DFT results

According to HSE, PdCuSe4 (space group P2/m) has an enthalpy of formation of -0.17 eV/atom.